Computed values

1. gaseous PtBr4, name: platinum tetrabromide: ωB97X-D3(BJ) (remark: a ground state's spin is unsure) Pt-Br distance (center to ligand) 2.354 Å, smallest Br-Pt-Br angle 90 degrees, largest Br-Pt-Br angle 180 degrees
2. an isolated pair of neutral Zr and Re atoms, lowest electronic state found, classical scattering by the repulsive part of the potential, Re striking Zr at rest, by laboratory energy: scalar-relativistic r2SCAN (remark: not checked against measurements) nuclear stopping cross section (at 304 eV) 631 eV Å², nuclear stopping cross section (at 912 eV) 1290 eV Å², nuclear stopping cross section (at 3041 eV) 2550 eV Å², nuclear stopping cross section (at 9124 eV) 4260 eV Å²
3. SiI4 on tetragonal MoSi2(112) with Si termination: RPBE//rev-vdW-DF2 (remark: the same calculation in rev-vdW-DF2 missed its lab check on binding energies; an adsorbate has partly split; some starts fell apart, so it may be short-lived) harmonic free energy of adsorption at 10 Pa (200 °C) 0.46 eV, harmonic free energy of adsorption at 10 Pa (300 °C) 0.71 eV, harmonic free energy of adsorption at 10 Pa (400 °C) 0.95 eV
4. α-cristobalite SiO2(101) terminated by 4.9 non-geminal single silanol groups per nm², reaction Hf-O-H* + SiH(NMe2)3 → Hf-O-SiH(NMe2)2* + HNMe2 (next cycle's ligand exchange; following O-H* + HfCl4 → O-HfCl3* + HCl and then O-HfCl3* + H2O → O-HfCl2(OH)* + HCl and then O-HfCl2(OH)* + H2O → O-HfCl(OH)2* + HCl and then O-HfCl(OH)2* + H2O → O-Hf(OH)3* + HCl; the grafted Hf is bonded to one O and one OH of the surface), surface cell area 1.63 nm²: HSE06-D3(BJ)//r2SCAN+rVV10 (remark: not checked against measurements) adsorption energy before reaction (negative if bound) -1.17 eV, reaction energy (from the separated reactants to the separated products) -1.13 eV, reaction energy (from the separated reactants to the separated products, at the best site found) -1.38 eV, reaction energy (from the separated reactants to the adsorbed products, before desorption) -1.64 eV, desorption energy of the gaseous product 0.50 eV
5. Mg in place of one Ir atom 0.6 Å below the Si-terminated IrSi(011) surface, axes b < a < c, Mg relaxes off the site: BEEF-vdW on rescaled rev-vdW-DF2 geometries (remark: the same calculation in rev-vdW-DF2 missed its lab check on pure metals) substitution energy (Mg taken from solid Mg, Ir returned to solid Ir) 0.34 eV, segregation energy (from the like site 3.5 Å deep, negative if this site is favored) -0.41 eV
6. electron-impact dissociative attachment of LaOBr gas forming LaBr and O⁻: r2SCAN-D4//ωB97X-D3(BJ) (remark: not checked against measurements; a ground state's spin is unsure) thermochemical threshold energy at 0 K 6.19 eV
7. loss of CO from CoBr(CO)2 to give CoBr(CO) in the gas phase: B2GP-PLYP-D3(BJ)//ωB97X-D3(BJ) (remark: not checked against measurements) bond dissociation energy at 0 K 0.94 eV
8. formation of NH2* and CH* from CHNH2* on the Mo/N-terminated (001) facet of β-phase Mo2N: optB88-vdW//rev-vdW-DF2 (remark: the same calculation in rev-vdW-DF2 missed its lab check) activation barrier from the adsorbed reactant 0.53 eV
9. LaAlO3 crystallized in a perovskite lattice, (001) epilayer with -3% biaxial strain, sp. gr. I4/mcm, pseudocubic a ≤ b: PBEsol on r2SCAN+rVV10 geometries (remark: not checked against measurements) mean Born effective charge of O along a -2.42 e, mean Born effective charge of O along b -2.42 e, mean Born effective charge of O along c -2.53 e
10. 2H-WS2 (space group P63/mmc), tungsten divacancy, 2H, expt. lattice, 0 charge state: r²SCAN Bader charge of S (one atom 3.4 Å from the defect's centre) -0.63 e, Bader charge of S (one atom 3.5 Å from the defect's centre) -0.55 e, Bader charge of S (one atom 3.6 Å from the defect's centre) -0.60 e, Bader charge of W (one atom 3.7 Å from the defect's centre) 1.45 e, Bader charge of S (one atom 3.7 Å from the defect's centre) -0.63 e, Bader charge of S (one atom 3.9 Å from the defect's centre) -0.69 e
11. wurtzite Al0.75Sc0.25N with 4.17% of the anions replaced by As, fully relaxed, single Al36Sc12N46As2 SQS, single domain: HSE06 (remark: not checked against measurements) piezoelectric constant e33 1.99 C/m², piezoelectric constant e31 -0.60 C/m², piezoelectric constant e15 -0.24 C/m², piezoelectric constant e31,f of a clamped film -1.48 C/m²
12. the gas-phase reaction Al(CH2CHCH2)I2 → AlHI2 + CH2CCH2: ωB97M(2)//PBE0-D3(BJ) (remark: not checked against measurements) reaction enthalpy at 298 K 172.3 kJ/mol
13. a-Ta2O5 with a surface OH coverage of 4.7 per nm², reaction [C2H3O2]* + MoO2Cl2 → Cl* + [C2H3O2]MoO2Cl* at a full inhibitor layer of acetic acid (bound by AcOH + OH* → C2H3O2* + H2O; 3.9 per nm²), less one molecule per cell,, lateral cell area 1.27 nm², under 10 Pa of gas: transition-state theory on rev-vdW-DF2//r2SCAN+rVV10 (remark: not checked against measurements; in the adsorbed product the ligand only bridges to the surface; one patch of a glass that a learned potential made; the product can fall back, so it assumes a further step that takes 1 s; the slab has a lower form; with estimated vibrations) log10 of the net rate per site in s⁻¹, ignoring competing reactions (250 °C) -5.1, log10 of the net rate per site in s⁻¹, ignoring competing reactions (400 °C) -7.0, log10 of the net rate per site in s⁻¹, ignoring competing reactions (550 °C) -8.2
14. face-centered cubic Ir, substitutional Cr: RPBE (remark: the same calculation in PBEsol missed its lab check) relaxation volume -2.2 Å³, slope of the formation energy with tensile biaxial strain in the (111) plane 67 meV/%, slope of the formation energy with tensile strain under uniaxial stress along [100] 20 meV/%
15. W(110) (clean surface), MoOCl4 adsorbed on a full inhibitor layer of butanethiol (bound by BuSH → C4H9* + S* + ½ H2; 2.7 per nm²), less one molecule per cell,, lateral cell area 1.48 nm², under 10 Pa of gas: transition-state theory on optB88-vdW//r2SCAN+rVV10 (remark: not checked against measurements; with estimated vibrations) log10 of the equilibrium fractional coverage by the intact molecule, ignoring reactions (400 °C) 0.0
16. ZnSe (zinc selenide) (space group F-43m), (111) nanotwin three interplanar spacings thick, both interfaces combined: HSE06 on r2SCAN geometries step in an electron's potential energy across the fault (going towards the cation face) 0.017 eV
17. Y,Nb-codoped polar orthorhombic ZrO2 (Pca2₁) with 3.12% Y and 3.12% Nb on the cation sites, no applied stress, one quasirandom Zr30YNbO64 supercell, single-domain homogeneous reversal by way of the T phase (P4_2/nmc): r2SCAN+rVV10 volume per cation site (at the transition state) 34.08 Å³, computed band gap (at the transition state) 3.8 eV
18. pristine TiN (100) facet, O atom (bonded to C, and to Ti of the surface; accepting an H bond from O) of intact adsorbed hexafluoroacetylacetone (enol), 0.86 nm⁻² coverage: r2SCAN on r2SCAN+rVV10 geometries (remark: at best metastable, as a reacted form is lower) Bader charge of O (ground state) -1.22 e, Bader charge of O (with the core hole, counting its charge) -0.74 e, adsorbate's gain of Bader electrons with the core hole (which overstates the charge transfer) 0.49
19. loss of one F atom from adsorbed AlH3F to the Al/Ir-terminated IrAl(110) surface, leaving AlH3* and F*: r2SCAN+rVV10//rev-vdW-DF2 (remark: this method puts whole depositions too far uphill; a bond is so stretched that an adsorbate may be little more than its pieces) reaction energy (each species adsorbed separately) 1.31 eV
20. B4 ZnO, Na interstitial: r2SCAN with HSE06 band edges + a hydrogenic model with r2SCAN's band mass (remark: a lower state may be missing; the host's gap may be too narrow) transition level above valence band (+1/0) 2.51 eV, transition level below conduction band (+1/0) 0.03 eV
21. β-Si3N4(0001) with surface group densities of 6.0 nm⁻² (OH) and 6.0 nm⁻² (NH), reaction O-H* + HfCl4 → O-HfCl3* + HCl, 1.50 nm² surface unit cell: r2SCAN+rVV10 (remark: this method missed its lab check on barriers; a lower path may exist; includes a surface proton's move; the slab has a lower form) activation barrier (from the adsorbed state) 1.61 eV
22. perovskite SrTiO3 with 4 Ca for Sr in 8 formula units, one quasi-random cell, (001) film clamped to the lattice of SrRuO3, space group Pm, pseudocubic axes a ≤ b: LDA (remark: not checked against measurements; for one orientation of the dopants) lattice constant a 3.864 Å, lattice constant b 3.864 Å, lattice constant c 3.778 Å, volume per formula unit 56.41 Å³
23. MoBe12 (space group I4/mmm), r2SCAN structure: r2SCAN+SOC + Boltzmann transport with a constant relaxation time (remark: the same calculation in r2SCAN missed its lab check on Hall coefficients for a constant mean free path; the mean Hall coefficient's sign depends on the scattering that is assumed) ordinary weak-field Hall coefficient at 295 K (negative if electron-like) (field along a) 4.73 ×10⁻¹⁰ m³/C, ordinary weak-field Hall coefficient at 295 K (negative if electron-like) (field along c) 12.4 ×10⁻¹⁰ m³/C, ordinary weak-field Hall coefficient at 295 K (negative if electron-like) (averaged over directions) 7.28 ×10⁻¹⁰ m³/C
24. a-In-Zn-O (cation ratio In:Zn = 1:5), In atom (bonded to 5 O; 2.66 Å from the defect) at an O vacancy holding two H (charge +2; as one H on metal and a hydroxyl; the missing O was bonded to 3 In; nearest metals In at 2.1 Å, In at 2.2 Å, In at 2.9 Å, Zn at 3.5 Å and In at 3.6 Å): HSE06 on r2SCAN geometries (remark: such values missed their lab check, which had only other elements; a learned potential made the glass) quadrupole coupling C_Q of ¹¹⁵In -298 MHz